Task: estimate the PBE0-D3(BJ) result for the gas-phase reaction Ta(NEt)(NH2)3 → Ta(NEt)(NH2)2 + NH2.
Answer: r(Ta-N), leaving ligand, reactant geometry 1.991 Å, total bond order to the leaving ligand (Wiberg-Mayer analysis) 0.99, relaxed force constant of the bond that breaks 342 N/m, total Bader charge of the departing ligand in the reactant complex -0.58 e and vertical bond dissociation energy, electronic energy only 457 kJ/mol

Q: What does PBE0-D3(BJ) give for the gas-phase reaction TaCl4(NHEt) → TaCl4 + NHEt?
A: The r(Ta-N), leaving ligand, reactant geometry is 1.929 Å, the total bond order to the leaving ligand (Wiberg-Mayer analysis) is 1.19, the relaxed force constant of the bond that breaks is 389 N/m, the total Bader charge of the departing ligand in the reactant complex is -0.37 e and the vertical bond dissociation energy, electronic energy only is 424 kJ/mol.

Task: estimate the PBE0-D3(BJ) result for the gas-phase reaction TaCl4(NSi2H6) → TaCl4 + NSi2H6 (NSi2H6: disilylamido).
Answer: r(Ta-N), leaving ligand, reactant geometry 1.910 Å, total bond order to the leaving ligand (Wiberg-Mayer analysis) 1.20, relaxed force constant of the bond that breaks 374 N/m, total Bader charge of the departing ligand in the reactant complex -0.37 e and vertical bond dissociation energy, electronic energy only 486 kJ/mol

Task: estimate the PBE0-D3(BJ) result for the gas-phase reaction Ta(NH2)5 → Ta(NH2)4 + NH2.
Answer: r(Ta-N), leaving ligand, reactant geometry 2.024 Å, total bond order to the leaving ligand (Wiberg-Mayer analysis) 0.96, relaxed force constant of the bond that breaks 289 N/m, total Bader charge of the departing ligand in the reactant complex -0.57 e and vertical bond dissociation energy, electronic energy only 439 kJ/mol

Task: estimate the PBE0-D3(BJ) result for the gas-phase reaction TaCl2(NH2)3 → TaCl2(NH2)2 + NH2.
Answer: r(Ta-N), leaving ligand, reactant geometry 1.980 Å, total bond order to the leaving ligand (Wiberg-Mayer analysis) 1.03, relaxed force constant of the bond that breaks 350 N/m, total Bader charge of the departing ligand in the reactant complex -0.52 e and vertical bond dissociation energy, electronic energy only 444 kJ/mol

Task: estimate the PBE0-D3(BJ) result for the gas-phase reaction Ta(NEt)(NEtMe)3 → Ta(NEt)(NEtMe)2 + NEtMe.
Answer: r(Ta-N), leaving ligand, reactant geometry 1.997 Å, total bond order to the leaving ligand (Wiberg-Mayer analysis) 0.92, relaxed force constant of the bond that breaks 332 N/m, total Bader charge of the departing ligand in the reactant complex -0.55 e and vertical bond dissociation energy, electronic energy only 409 kJ/mol